DFT results

We ran r2SCAN+rVV10 on a neutral As atom on N's site in hydrogen-covered GaN(0001) (H on three top atoms in four, 1.05 nm² cell) (remark: this method missed its lab check) and found that its segregation energy from the sixth atomic layer to the second atomic layer (negative if favourable) is -1.70 eV.